First-principles data

gaseous IrCp(PF3), name: (cyclopentadienyl)(trifluorophosphine)iridium by r2SCAN-D4//ωB97X-D3(BJ) (remark: the singlet is spin-contaminated, so the true gap may differ much; a ground state's spin is unsure) => ΔE(triplet → singlet) excluding zero-point energy 0.13 eV